First-principles data

1. ZrGe, (10-10) thin film, thickness ≈ 10 Å, Al substituted for the outermost Ge: PW91 (remark: doubtful) density of states within about 0.2 eV of the Fermi energy 0.746 states/eV per atom